Computed values

Crystal	System	Method	Calculated bandgap [eV]
NaAlI4	sheet	RPBE	1.91